- Al1 Ga1 S3 (space group Cmc2_1): HSE06+D3 computed smallest direct gap 3.57 eV, mass density 3.41 g/cm³, energy relative to the most stable decomposition products -4 meV per atom
- Ge2 Ni1 Tb1 (space group Cmcm): r2SCAN (remark: 4f moments left out) magnetization M 0.00 μB/atom
- Al12Ga36N48 doped with carbon and strained to +1%: VASP (PBEsol, Makov-Payne) depth of the (+/−) level -0.534 eV, correlation energy (U) 1.14 eV
- C15 LaRu2: r2SCAN (remark: the magnetic order is undecided) magnetization M 0.12 μB/atom
- Cl3 I1 Rb4 (space group Im-3m): r2SCAN+rVV10 magnetization M 0.00 μB/atom
- Ag2 Ba1 Ge4 Th3 (space group R-3m): r2SCAN ΔHf -0.69 eV per atom
- Au3Pd/Ir(111) at +1.5% strain, 150 °C: our DFT code (PBE) d-band center εd -3.59 eV, energy change of the most favourable swap with the second atomic layer 0.85 eV, C–O stretching frequency of atop CO 2068 1/cm, temperature at which desorption occurs 310 K
- Na2SiTeO6 (space group P-1): r2SCAN computed E_gap 3.24 eV